DFT results

compound & space group & method & remark & ΔE_f [eV per atom] \\
\hline
Ga5AlN6 & Cm & PBE+D3 & doubtful: it includes the strain energy of another functional's geometry & -0.7 \\